DFT results

rhombohedral CI₂Lu₂ (R-3m)
functional: HSE06+D3
magnetic moment per atom: 0.0 Bohr magnetons per atom

orthorhombic Bi₃Ca₅O (Cmcm)
functional: hybrid DFT (HSE06)
magnetic moment per atom: 0.0 Bohr magnetons per atom